Compound; Space group; Case; Functional; Result
Ta4Pd; I4/m; at 10 GPa; HSE06 hybrid DFT; cell volume per atom 17 Å^3/atom
cubic Ru₃Ga intermetallic; Fm3̄m, no. 225; -; DFT-LDA; "density of states within about 0.2 eV of the Fermi energy 1.073 states/eV per atom; mean Fermi velocity ⟨vF⟩ 2.065 10⁵ m/s; spin polarization near the Fermi level -4.14 %; highest spin magnetic moment among all atomic sites 0.822 μB"